Calculated properties

As vacancy in the interfacial region between Al2O3 and the Ga-terminated GaAs(001) substrate, 1.7 Å into the GaAs from interface 1, the upper cation-terminated (001) face of GaAs against Al2O3
functional: HISS
remark: one site in one model; includes a wider rearrangement of the stack; the same calculation in HSE06 missed its lab check
transition level above valence band of GaAs (+3/+1): 0.16 eV
transition level above valence band of GaAs (+1/-1): 1.19 eV

an As dangling bond (backed by three Ga) with added OH near the interface of HfO2 on GaAs(110), 1.1 Å into the GaAs from interface 2, the lower (110) face of GaAs against HfO2
functional: r2SCAN meta-GGA
remark: one site in one model; one charge is only metastable; a lower structure may be missing; the passivant also bonds to other atoms; the passivant doesn't stay bonded at the defect; the defect moves or rebonds away from this site; its depth differs with its charge; the same calculation in HSE06 missed its lab check
transition level above valence band of GaAs (0/-1): -0.68 eV